{"formula": "NbSe2I2", "case": "two-dimensional crystal", "xc": "vdW-DF-cx", "ionisation energy [eV]": 5.1}
{"formula": "scheelite-type BiLiF4", "case": "(001) surface, 11.2 Å thick", "xc": "r2SCAN+D3(BJ)-ATM", "ionisation energy [eV]": 8.1}
{"formula": "RuCs2O2Cl4", "sg": "I4/mmm, No. 139", "case": "(100) surface, 14.5 Å thick", "xc": "r2SCAN+rVV10", "ionisation energy [eV]": 6.6}
{"formula": "ZnCd2MgSe4", "sg": "P3m1, No. 156", "case": "(11-20) surface, 8.4 Å thick", "xc": "DFT (PBEsol)", "ionisation energy [eV]": 6.0}
{"formula": "TlKO", "sg": "C2/m, No. 12", "case": "(010) surface, 5.4 Å thick", "xc": "HSEsol", "ionisation energy [eV]": 3.7}
{"formula": "HgPb5Te6", "sg": "C2/m, No. 12", "case": "(010) surface, 20.3 Å thick", "xc": "r2SCAN meta-GGA", "ionisation energy [eV]": 4.7}
{"formula": "HfZrS3Se", "sg": "C2/m", "case": "sheet, 2 layers", "xc": "r2SCAN+D3(BJ)", "ionisation energy [eV]": 6.3}
{"formula": "Cu2SiS3", "sg": "Cmc21, No. 36", "case": "(100) surface, 16.2 Å thick", "xc": "mBEEF", "ionisation energy [eV]": 5.4}
{"formula": "RuRb2Cl5Br", "sg": "I4mm, No. 107", "case": "(100) surface, 3.5 Å thick", "xc": "HSEsol", "ionisation energy [eV]": 6.9}
{"formula": "AlTaN2", "sg": "P3m1, No. 156", "case": "(11-20) surface, 6.2 Å thick", "xc": "r2SCAN meta-GGA", "ionisation energy [eV]": 3.8}
{"formula": "ZrP2O6F2", "case": "Cl atom occupying a F lattice site (ClF) in a sheet, substituted fraction x = 1/6", "xc": "r2SCAN+SOC", "remark": "doubtful", "ionisation energy [eV]": 8.1}
{"formula": "α-divanadium pentoxide", "case": "(100) surface, 5.3 Å thick", "xc": "HSE06 hybrid DFT", "ionisation energy [eV]": 9.6}